Formula & Symmetry & Case & Theory & Remark & Result \\
\hline
Ir7Co & Fm-3m & Mn substituting for Co, 1 in 4 & GGA-PBEsol & doubtful & density of states N(E) averaged over approximately EF ± 0.4 eV 0.996 states/eV per atom; spin polarisation of the electronic states near the Fermi level -2.17 %; net spin magnetization integrated over the cell 5.546 μB; largest local spin magnetic moment μ_spin 2.656 μB \\
TaNbC & P3m1, no. 156 & neutral C-site vacancy (V_{C}), 27-atom cell, from the pure elements & PET-OMat-S (machine-learned potential) & - & ΔEf 2.7 eV \\
Sc2Hf3N4 & P-3m1 & (10-11) surface, 5.4 Å film & r2SCAN meta-GGA & - & specific surface energy 2.3 J/m^2 \\
Rh8Al & I4/mmm, no. 139 & - & PET-OMAD-S (machine-learned potential) & without LO-TO splitting & highest-frequency Γ mode without LO–TO splitting 299 cm⁻¹ \\
ZnBi2F8 & C2/m & - & PET-MAD-S 1.6 (machine-learned potential) & - & GH 28.09 GPa; Hill-averaged Young's modulus 74.69 GPa; Poisson's ratio from the Hill-averaged bulk and shear moduli 0.330; polycrystalline P-wave velocity 4.071 km s⁻¹; speed of sound (shear waves, polycrystal) 2.052 km s⁻¹; Debye temperature ΘD from the average sound velocity 281.7 K \\
Ti5AlPb2 & I4/mcm, no. 140 & (101) facet, 11.6 Å film & r2SCAN meta-GGA & - & density of states N(E) averaged over approximately EF ± 0.2 eV 1.141 states/eV per atom \\
In2S2Se & R-3m, no. 166 & freestanding sheet, 2 layers & HSE06+D3 & doubtful: the cells may differ in a second way, such as a distortion that only some of them made, so their differences needn't come from the stated change & CBM effective mass 0.29 mₑ \\
ordered AlAs0.25Sb0.75 & P3m1, no. 156 & (11-20) facet, 10.6 Å film & HSEsol & - & electron affinity (EA) 3.8 eV \\
RuRh2Co2Al5 & Cm, no. 8 & (010) facet, 4.1 Å film & r2SCAN meta-GGA & - & net spin moment 0.3 Bohr magnetons per atom \\
NaCrSe2 & R3m & Cl substituting for Se (site 2 of 2), 1 in 14 & r2SCAN meta-GGA & - & cell parameter a 3.757 angstrom; unit-cell edge length c 20.68 angstrom; average distance from the dopant site to its 3 nearest neighbors 2.727 angstrom; volume change per atom 0.406 % \\
NiCu2Zn3 & P-3m1 & - & GGA-PBEsol & - & density of states N(E) averaged over approximately EF ± 0.4 eV 0.363 states/eV per atom \\
BaGa3Al4 & P4/mmm, no. 123 & neutral H interstitial defect (H_{i}), 32-atom cell, from the pure elements & r²SCAN+SOC & doubtful: it includes the strain energy of another functional's geometry & ΔEf 0.6 eV \\
CdI2-type zirconium(IV) telluride & - & Sb at the Zr position (Sb_{Zr}), 1 in 9 & r²SCAN+rVV10 & - & density of states N(E) averaged over approximately EF ± 0.4 eV 0.262 states/eV per atom \\
Ti4SnBiN2 & P-6m2, no. 187 & (11-20) facet, 4.8 Å film & r2SCAN meta-GGA & - & specific surface energy 1.4 J/m^2 \\
ordered Hg0.6Zn0.4Te & C2, no. 5 & (100) facet, 15.0 Å film & HISS & - & electron affinity (EA) 4.1 eV \\
CaAlSiH & P3m1, no. 156 & (11-20) facet, 6.2 Å film & DFT-LDA & - & computed minimum direct band gap 0.787 eV \\